{"formula": "sapphire (Al2O3)", "case": "interstitial Cu atom, total magnetization (μB): 1 for q = +2, 0 for q = +1", "xc": "DFT-r2SCAN", "remark": "such values missed their lab check", "emission FWHM at 0 K for electron capture in charge state +2 [eV]": 0.79}
{"formula": "diamond cubic Si", "sg": "No. 227", "case": "substitutional C adjacent to substitutional S, total magnetization (μB): 1 for q = +1, 0 for q = 0", "xc": "DD-r2SCAN", "remark": "such values missed their lab check", "emission FWHM at 0 K for electron capture in charge state +1 [eV]": 0.15, "PL FWHM (0 K, hole capture, initial charge 0) [eV]": 0.15}
{"formula": "monoclinic ZrO2", "sg": "P21/c", "case": "Ti on Zr's site, net spin 0 μB at charge 0 and 1 μB at charge -1", "xc": "DFT-HSE06", "remark": "the host also self-traps holes; such values missed their lab check", "PL FWHM (0 K, hole capture, initial charge -1) [eV]": 0.56}
{"formula": "α-quartz O2Si", "case": "oxygen divacancy, total magnetization (μB): 0 for q = +2, 1 for q = +1", "xc": "DFT-r2SCAN", "remark": "one charge is never the lowest (negative U); an unsure charge correction; such values missed their lab check", "PL FWHM (0 K, hole capture, initial charge +1) [eV]": 0.65}
{"formula": "4H-CSi", "case": "P-for-C substitution adjacent to a C-site vacancy, C(h) and C(k) sites, total magnetization 0 μ_B (q = +1) and 1 μ_B (q = 0)", "xc": "DFT-r2SCAN", "remark": "one charge is never the lowest (negative U); such values missed their lab check", "PL FWHM (0 K, hole capture, initial charge 0) [eV]": 0.39}
{"formula": "o-HfO2", "sg": "No. 29", "case": "C-for-O substitution, 4-fold Hf-coordinated O site, mean distance 2.18 Å, total magnetic moment 1 μB for q = +3 and 0 μB for q = +2", "xc": "DFT-HSE06", "remark": "it has rearranged away from the named sites; such values missed their lab check", "emission FWHM at 0 K for electron capture in charge state +3 [eV]": 0.51, "PL FWHM (0 K, hole capture, initial charge +2) [eV]": 0.53}
{"formula": "cubic AsGa", "case": "Tc-for-Ga substitution, total magnetization (μB): 1 for q = +1, 0 for q = 0", "xc": "HISS", "remark": "such values missed their lab check", "emission FWHM at 0 K for electron capture in charge state +1 [eV]": 0.11, "PL FWHM (0 K, hole capture, initial charge 0) [eV]": 0.10}
{"formula": "wurtzite AlN", "sg": "No. 186", "case": "Pt-for-Al substitution, total magnetization (μB): 2 for q = +1, 3 for q = 0", "xc": "DFT-HSE06", "remark": "such values missed their lab check", "emission FWHM at 0 K for electron capture in charge state +1 [eV]": 0.47, "PL FWHM (0 K, hole capture, initial charge 0) [eV]": 0.42}